[r²SCAN+rVV10] α-cristobalite SiO2(101) with 4.9 single silanols per nm², band of the Si-O stretch of OH bonded to Si (mixed with the bend of OH bonded to Si; motion of the slab's own bonds; the higher in wavenumber of 2 such; one mode per cell) at the reacting site before the step O-HfCl2(OH)* + H2O → O-HfCl(OH)2* + HCl (earlier: HfCl4 binds at O-H and loses Cl as HCl, then H2O replaces the grafted group's Cl with OH, releasing HCl), 1.6 nm² cell (remark: such values missed their lab check in r2SCAN+rVV10): harmonic vibrational wavenumber ν̃ = 997 cm-1, harmonic frequency with H replaced by D = 955 cm-1
[r²SCAN+rVV10] bare W(110), band of the antisymmetric W-C stretch of C bonded to O and three W (mixed with the symmetric W-O stretch of O bonded to C and two W; the higher in wavenumber of 2 such; one mode per cell) at the reacting site after the step Mo(CO)6 → Mo(CO)5* + CO*, 1.1 nm² cell (remark: such values missed their lab check in r2SCAN+rVV10; the product may have lower forms): harmonic vibrational wavenumber ν̃ = 426 cm-1